Simulation summary

compound  functional  remark  result
single Au adatom on 1.5% biaxially tensile-strained Al(111)  transition-state theory on r2SCAN+rVV10  not checked against measurements  rate per path of hopping in the easiest direction (25 °C) 9.4e+09 s⁻¹; rate per path of hopping in the easiest direction (100 °C) 2.6e+10 s⁻¹
single P adatom on 1L h-BN  transition-state theory on HSE06//r2SCAN+rVV10  the same calculation in r2SCAN+rVV10 missed its lab check on barriers; functionals disagree on its spin; the prefactor is assumed, and may be tenfold off; only a scale, as the barrier is under 3 kT  rate per path of hopping in the easiest direction (25 °C) 5.5e+12 s⁻¹; rate per path of hopping in the easiest direction (100 °C) 7.1e+12 s⁻¹; rate per path of hopping in the easiest direction (250 °C) 1e+13 s⁻¹; rate per path of hopping in the easiest direction (400 °C) 1.3e+13 s⁻¹
single Ag adatom on 3% biaxially tensile-strained Ru(0001)  transition-state theory on RPBE with r2SCAN+rVV10's prefactor  not checked against measurements; only a scale, as the barrier is under 3 kT  rate per path of hopping in the easiest direction (25 °C) 1.2e+11 s⁻¹; rate per path of hopping in the easiest direction (100 °C) 1.9e+11 s⁻¹; rate per path of hopping in the easiest direction (250 °C) 3.2e+11 s⁻¹; rate per path of hopping in the easiest direction (400 °C) 4.3e+11 s⁻¹
Co monomer on Cu(100) with a quarter of the first-layer atoms replaced by W  transition-state theory on r2SCAN+rVV10 with PBEsol's prefactor  not checked against measurements; the adatom is metastable, as it's lower once it enters or rearranges the surface; the adatom is partly embedded, or the surface buckles under it; the added element's arrangement is assumed  rate per path of hopping in the easiest direction (25 °C) 5600 s⁻¹; rate per path of hopping in the easiest direction (100 °C) 340000 s⁻¹; rate per path of hopping in the easiest direction (250 °C) 3.6e+07 s⁻¹; rate per path of hopping in the easiest direction (400 °C) 4.8e+08 s⁻¹
isolated Pt adatom on Ir(111) under 1.5% biaxial compressive strain  transition-state theory on r2SCAN+rVV10  not checked against measurements  rate per path of hopping in the easiest direction (25 °C) 2.2e+07 s⁻¹; rate per path of hopping in the easiest direction (100 °C) 2.1e+08 s⁻¹; rate per path of hopping in the easiest direction (250 °C) 2.8e+09 s⁻¹; rate per path of hopping in the easiest direction (400 °C) 1.2e+10 s⁻¹
isolated Pb atom on 2×1-reconstructed Si(100) with each dimer atom capped by one H  transition-state theory on r2SCAN+rVV10  this method missed its lab check on barriers; assumes that the spin changes freely along the path; the prefactor is assumed, and may be tenfold off  rate per path of hopping in the easiest direction (25 °C) 9.9e-13 s⁻¹; rate per path of hopping in the easiest direction (100 °C) 1.2e-07 s⁻¹; rate per path of hopping in the easiest direction (250 °C) 0.080 s⁻¹; rate per path of hopping in the easiest direction (400 °C) 150 s⁻¹
single tantalum atom on the (100) face of rhodium  transition-state theory on RPBE with r2SCAN+rVV10's prefactor  the same calculation in r2SCAN+rVV10 missed its lab check on barriers; the adatom is metastable, as it's lower once it enters or rearranges the surface  rate per path of hopping in the easiest direction (25 °C) 4.9e-10 s⁻¹; rate per path of hopping in the easiest direction (100 °C) 1.1e-05 s⁻¹; rate per path of hopping in the easiest direction (250 °C) 0.96 s⁻¹; rate per path of hopping in the easiest direction (400 °C) 530 s⁻¹